Calculated properties

With HISS, we obtain for a Ga dangling bond (backed by three N) near the interface of SiO2 on the polar faces of Al0.25Ga0.75N (0.6 Å into the Al0.25Ga0.75N from interface 1, the metal face, (0001), of Al0.25Ga0.75N against SiO2, total charge 0, reaction: among the atoms of Ga• + H2O, a step that breaks Ga-O and O-H and forms Al-O, Ga-H, Ga-O and Ga-O) (remark: one path at one site in one model; an end point may not be fully relaxed; may include a change elsewhere in the stack; the reactants have a lower arrangement; not checked against measurements) an energy of the initial state relative to the neutral dangling bond alone and H2O in the gas of -1.56 eV.

Calculations on a Si DB backed by three O atoms near the Si(110)/SiO₂ interface (4.3 Å into the amorphous SiO2 from interface 2, total charge 0, reaction: Si• + H2O → Si-OH + H) with DFT (r2SCAN) (remark: one path at one site in one model; an end point may not be fully relaxed; not checked against measurements) yield an energy of the initial state relative to the neutral dangling bond alone and H2O in the gas of -0.12 eV.

With LC-ωPBE, we obtain for a near-interface Ge dangling bond with two Si and one Ge back-bonds at SiO₂ on strain-relaxed Si₀.₂₅Ge₀.₇₅(001) (0.9 Å into the Si0.25Ge0.75 from interface 1, total charge 0, reaction: Ge• + H2O → Ge-OH + H) (remark: one path at one site in one model; the released atom ends up bonded, not free; not checked against measurements) an energy of the initial state relative to the neutral dangling bond alone and H2O in the gas of -0.01 eV and an energy of the transition state relative to the neutral dangling bond alone and H2O in the gas of 1.28 eV.

With DFT (r2SCAN), we obtain for an As(Ga)3 dangling-bond defect near the GaAs(110)/HfO₂ interface (1.2 Å into the GaAs from interface 2, the lower (110) face of GaAs against HfO2, total charge 0, reaction: As• + H2O → As-OH + H) (remark: one path at one site in one model; the released atom ends up bonded, not free; an end point may not be fully relaxed; the path dips below its start; not checked against measurements) an energy of the initial state relative to the neutral dangling bond alone and H2O in the gas of -0.65 eV.